DFT results

With PBEsol, we obtain for ZrNbNi2Si4 (zirconium niobium nickel silicide) (Pmmm) a D(E) averaged from about 0.2 eV below to about 0.2 eV above EF of 0.882 states/eV per atom. Calculations on intermetallic LiCu5 (P6/mmm) with r2SCAN yield a calculated VBM–CBM gap of 0.0 eV.